Computed values

Compound & Space group & Method & Electron band mass [m_0] \\
\hline
ordered CaHf₀.₂₅Zr₀.₇₅S₃ & #6 & v2-sregTM & 0.58 \\